Computed values

We ran r2SCAN on Ru2AlP (P21, No. 4) and found that its magnetic moment per atom is 0.00 μ_B/atom. We ran r2SCAN+rVV10 on CsGaTe2 (C2/c, No. 15) and found that its magnetic moment per atom is 0.00 μ_B/atom. When Na3Li2SrNbNiAs4 (P1, No. 1) is calculated with r2SCAN, the magnetic moment per atom is 0.00 μ_B/atom. When Cs3K3Pd2PtC6 (C2, No. 5) is calculated with r2SCAN, the magnetic moment per atom is 0.00 μ_B/atom. When K2Sn2S3 (I213) is calculated with r2SCAN+rVV10, the magnetic moment per atom is 0.00 μ_B/atom. We ran r2SCAN+rVV10 on In3SeS3 (R-3m, No. 166) and found that its magnetic moment per atom is 0.00 μ_B/atom. When CaSiN2 (calcium silicon nitride) (I-42d, No. 122) is calculated with r2SCAN, the magnetic moment per atom is 0.00 μ_B/atom. We ran r2SCAN on KLaSn2Te2O12 (P312) and found that its magnetic moment per atom is 0.00 μ_B/atom. We ran r2SCAN on Hf3CoRh2Bi3 (Imm2) and found that its magnetic moment per atom is 0.00 μ_B/atom. We ran r2SCAN+rVV10 on ordered Sn0.5Ge0.5Te (R3m, No. 160) and found that its magnetic moment per atom is 0.00 μ_B/atom. We ran r2SCAN on SrNi12B6 (R-3m) and found that its magnetic moment per atom is 0.00 μ_B/atom. When AlTiN2 (P4/mmm, No. 123) is calculated with r2SCAN+rVV10, the magnetic moment per atom is 0.00 μ_B/atom. We ran PBEsol on Sr4Pt6O19 (I23, No. 197) and found that its magnetic moment per atom is 0.00 μ_B/atom. We ran r2SCAN+U on NiAlBO4 (Pnma, No. 62) and found that its magnetic moment per atom is 0.00 μ_B/atom. When RbZrF5 (P-1) is calculated with PBE0, the magnetic moment per atom is 0.00 μ_B/atom. When Ti2MoC2N (R-3m, No. 166) is calculated with r2SCAN, the magnetic moment per atom is 0.00 μ_B/atom. When BSF (P63mc, No. 186) is calculated with r2SCAN+rVV10, the magnetic moment per atom is 0.00 μ_B/atom. We ran HSE06 on W6MoTe14 (P63/m, No. 176) and found that its magnetic moment per atom is 0.00 μ_B/atom. We ran HSE06 on CaHg(O2)2 (P21/c, No. 14) and found that its magnetic moment per atom is 0.00 μ_B/atom. When SrPd3O4 (Pm-3n, No. 223) is calculated with r2SCAN, the magnetic moment per atom is 0.00 μ_B/atom. When NiCo3O7 (P-1, No. 2) is calculated with r2SCAN, the magnetic moment per atom is 0.09 μ_B/atom. When Mg2Cu3Si (P63/mmc, No. 194) is calculated with r2SCAN, the magnetic moment per atom is 0.00 μ_B/atom. We ran r2SCAN on Mg2SnN (P63/mmc) and found that its magnetic moment per atom is 0.00 μ_B/atom. We ran r2SCAN on RhBO3 (R-3c) and found that its magnetic moment per atom is 0.00 μ_B/atom.